{"compound": "HfPdRuGa", "space_group": "F-43m", "system": "in the unit cell of HfPdNiGa", "method": "PBEsol+SOC", "density of states within about 0.2 eV of the Fermi level [states/eV per atom]": 0.639}
{"compound": "Cd2WNbN4", "space_group": "P-6m2", "system": "at 7.5 GPa", "method": "DFT-PBEsol", "density of states within about 0.2 eV of the Fermi level [states/eV per atom]": 0.340}
{"compound": "Nb8Ti", "space_group": "I4/mmm", "system": "-2.4% equibiaxial strain in (100)", "method": "DFT-HSE06", "density of states within about 0.2 eV of the Fermi level [states/eV per atom]": 1.173, "energy relative to the unstrained cell [meV/atom]": 16.83, "mean in-plane stress, positive in tension [GPa]": -6.426}
{"compound": "MgScIr4", "space_group": "F-43m", "method": "AM05+U", "density of states within about 0.2 eV of the Fermi level [states/eV per atom]": 0.902}
{"compound": "NbCrP", "space_group": "P-62m", "method": "DFT (LDA)", "density of states within about 0.2 eV of the Fermi level [states/eV per atom]": 0.882, "largest spin moment on one atom [μB]": 0.000}
{"compound": "W3Mo4", "space_group": "Fmm2", "system": "pressure: 2 GPa", "method": "MS-B86bl", "density of states within about 0.2 eV of the Fermi level [states/eV per atom]": 0.553}
{"compound": "Ti3S4Te2", "space_group": "P-3m1", "method": "HSE06+D3(BJ)", "density of states within about 0.2 eV of the Fermi level [states/eV per atom]": 0.185}
{"compound": "Cu2Al5", "space_group": "R-3m", "system": "+0.8% equibiaxial strain in (0001)", "method": "DFT-PBEsol", "density of states within about 0.2 eV of the Fermi level [states/eV per atom]": 0.347, "energy relative to the unstrained cell [meV/atom]": 0.992, "mean in-plane stress, positive in tension [GPa]": 1.384}
{"compound": "Y3ScAl4", "space_group": "Im-3m", "method": "DFT-HSE06", "density of states within about 0.2 eV of the Fermi level [states/eV per atom]": 0.232}
{"compound": "TaZnIn2", "space_group": "P4/mmm", "method": "DFT (LDA)", "density of states within about 0.2 eV of the Fermi level [states/eV per atom]": 0.659, "mean Fermi velocity [10⁵ m/s]": 4.931}
{"compound": "CoNi2In", "space_group": "P4/mmm", "method": "DFT (LDA)", "density of states within about 0.2 eV of the Fermi level [states/eV per atom]": 1.251, "mean Fermi velocity [10⁵ m/s]": 1.947, "spin polarisation near the Fermi level [%]": -59.06, "largest spin moment on one atom [μB]": 1.557}
{"compound": "Ru4Rh3", "space_group": "I4/mmm", "method": "v2-sregTM", "density of states within about 0.2 eV of the Fermi level [states/eV per atom]": 1.089}
{"compound": "Mn6GaGe", "space_group": "P4/mmm", "system": "+2% equibiaxial strain in (100)", "method": "r²SCAN+rVV10", "density of states within about 0.2 eV of the Fermi level [states/eV per atom]": 0.689, "spin polarisation near the Fermi level [%]": -9.19, "largest spin moment on one atom [μB]": 3.847, "energy relative to the unstrained cell [meV/atom]": 4.391, "mean in-plane stress, positive in tension [GPa]": 2.557}
{"compound": "CeN", "space_group": "Fm-3m", "system": "-0.5% biaxial strain in the (111) plane", "method": "DFT-PBEsol", "density of states within about 0.2 eV of the Fermi level [states/eV per atom]": 1.195, "mean Fermi velocity [10⁵ m/s]": 2.407, "energy relative to the unstrained cell [meV/atom]": 0.707, "mean in-plane stress, positive in tension [GPa]": -1.306}
{"compound": "BaSrNi6", "space_group": "R-3m", "method": "DFT-PBEsol", "density of states within about 0.2 eV of the Fermi level [states/eV per atom]": 0.940}
{"compound": "Ti6Y2N", "space_group": "P-3m1", "method": "TM", "remark": "doubtful: the average over energy may be far from the value at the Fermi level itself, and can even change the other way", "density of states within about 0.2 eV of the Fermi level [states/eV per atom]": 1.128}
{"compound": "IrSe2", "space_group": "P42/mnm", "method": "TM", "density of states within about 0.2 eV of the Fermi level [states/eV per atom]": 1.145}
{"compound": "TaNbGe", "space_group": "P-62m", "method": "DFT-PBEsol", "density of states within about 0.2 eV of the Fermi level [states/eV per atom]": 0.918}
{"compound": "V4N", "space_group": "Pm-3m", "method": "DFT-PBEsol", "density of states within about 0.2 eV of the Fermi level [states/eV per atom]": 1.238}
{"compound": "Pt2Zn4InSi", "space_group": "P-6m2", "system": "in the unit cell of Pt2Zn4AlSi", "method": "DFT-HSE06", "density of states within about 0.2 eV of the Fermi level [states/eV per atom]": 0.125}
{"compound": "Ti2W2Cu3", "space_group": "P3m1", "method": "DFT-PBEsol", "density of states within about 0.2 eV of the Fermi level [states/eV per atom]": 0.815}
{"compound": "BaPdGa6", "space_group": "P4/mmm", "method": "DFT-PBEsol", "remark": "doubtful", "density of states within about 0.2 eV of the Fermi level [states/eV per atom]": 0.336}
{"compound": "NbMo2Te6", "space_group": "C2/m", "method": "DFT (LDA)", "remark": "doubtful", "density of states within about 0.2 eV of the Fermi level [states/eV per atom]": 0.373}
{"compound": "Ta4RhFe3", "space_group": "P4/mmm", "method": "DFT-r2SCAN", "density of states within about 0.2 eV of the Fermi level [states/eV per atom]": 0.788, "spin polarisation near the Fermi level [%]": 37.75, "shear modulus (Hill average) [GPa]": 66.45, "Young's modulus (Hill average) [GPa]": 181.1, "elastic constant C11 [GPa]": 306.5, "elastic constant C12 [GPa]": 175.9}